Calculated properties

compound & space group & case & experiment & functional & remark & result \\
\hline
low quartz (SiO2) & - & - & band gap = 9.0 eV (quartz, approximate) & HSE06@PBE & - & calculated electronic band gap 7.79 eV \\
Hf2 K1 O6 Sc1 & P4/mmm & - & - & PBE+rVV10L & - & calculated minimum direct energy gap 2.119 eV \\
Ga1 S1 & - & two-dimensional crystal & - & LDA & - & E_vac − E_VBM 6.44 eV \\
Co6 Ta1 W1 & P-6m2 & - & - & PBE & doubtful & magnetic moment 0.23 μB/atom \\